{"formula": "rhombohedral Ba3Sr2Fe3O12 (barium strontium iron oxide)", "sg": "R3m", "xc": "r2SCAN+U", "mass per unit volume [g/cm^3]": 5.86, "ΔE vs. competing phases [meV/atom]": 91, "DOS(E_F) [per eV per atom]": 0.27}
{"formula": "orthorhombic YbNiAl2 intermetallic", "sg": "Cmcm", "xc": "r2SCAN", "mass per unit volume [g/cm^3]": 6.75, "ΔE vs. competing phases [meV/atom]": -29, "cohesive energy E_c [eV per atom]": 4.05, "DOS(E_F) [per eV per atom]": 1.28}
{"formula": "monoclinic Na2CoFe2O5 (sodium cobalt iron oxide)", "sg": "P2_1", "xc": "r2SCAN", "mass per unit volume [g/cm^3]": 3.79, "ΔE vs. competing phases [meV/atom]": 55, "cohesive energy E_c [eV per atom]": 4.66}
{"formula": "rhombohedral Ba2Au intermetallic", "sg": "R-3m", "xc": "r2SCAN", "mass per unit volume [g/cm^3]": 5.19, "cohesive energy E_c [eV per atom]": 3.05, "DOS(E_F) [per eV per atom]": 1.00}
{"formula": "monoclinic LaBC5", "sg": "Pm", "xc": "r2SCAN", "mass per unit volume [g/cm^3]": 4.51, "cohesive energy E_c [eV per atom]": 7.02, "DOS(E_F) [per eV per atom]": 0.138}
{"formula": "orthorhombic Li2PtS2 (lithium platinum sulfide)", "sg": "Immm", "xc": "r2SCAN+D4", "mass per unit volume [g/cm^3]": 5.04, "ΔE vs. competing phases [meV/atom]": 134}
{"formula": "monoclinic SrSb2 (strontium antimonide)", "sg": "P2_1/m", "xc": "r2SCAN+rVV10", "mass per unit volume [g/cm^3]": 5.76, "ΔE vs. competing phases [meV/atom]": -9, "cohesive energy E_c [eV per atom]": 3.33, "DOS(E_F) [per eV per atom]": 0.03}
{"formula": "monoclinic RbTlPbO2 (rubidium thallium lead oxide)", "sg": "C2/m", "xc": "r2SCAN+rVV10", "mass per unit volume [g/cm^3]": 8.10, "ΔE vs. competing phases [meV/atom]": 33, "cohesive energy E_c [eV per atom]": 3.57}